Task: estimate the r2SCAN+rVV10 result for Ba2Sb2S5 (Ima2).
Answer: energy separation between the two highest valence bands 0.77 eV

Q: What does r2SCAN+rVV10 give for (NH4)2S5 (P21/c)?
A: The energy separation between the two highest valence bands is 0.00 eV.

Task: estimate the r2SCAN result for Ca7V3N9 (P21/m).
Answer: energy separation between the two highest valence bands 0.00 eV

Q: What does r2SCAN give for KNaTeF6 (P312)?
A: The energy separation between the two highest valence bands is 2.73 eV.

Q: What does r2SCAN give for BaPtF (R-3m)?
A: The energy separation between the two highest valence bands is 0.12 eV.

Q: What does r2SCAN+rVV10 give for Ac2GeI2 (P-3m1)?
A: The energy separation between the two highest valence bands is 0.00 eV.

Task: estimate the r2SCAN+rVV10 result for Na3GeSe3 (P21/c).
Answer: energy separation between the two highest valence bands 0.10 eV

Q: What does r2SCAN+rVV10 give for CsAgMgS2 (Cmme)?
A: The energy separation between the two highest valence bands is 0.65 eV.

Q: What does r2SCAN+rVV10 give for Ba8P3NBr4 (R-3m)?
A: The energy separation between the two highest valence bands is 0.00 eV.

Task: estimate the r2SCAN+rVV10 result for In4SnSe7 (Pmn21).
Answer: energy separation between the two highest valence bands 0.00 eV

Q: What does r2SCAN give for cubic KCaF3?
A: The energy separation between the two highest valence bands is 0.00 eV.

Q: What does r2SCAN give for Pr2PtO4 (Cmce)?
A: The energy separation between the two highest valence bands is 0.00 eV.